DFT results

- In2Sc3Te6 in C2/m, no. 12: r2SCAN+rVV10 shear modulus G 23 GPa, Young's modulus of elasticity 58 GPa